scalar-relativistic MP2 run on pair of neutral Ru and Bi atoms in vacuum, most stable electronic state found, E = 0 for the dissociated atoms (remark: not checked against measurements; lacks spin-orbit coupling, which matters here) finished: pair interaction energy at an interatomic distance of 2.4 Å = -1.457 eV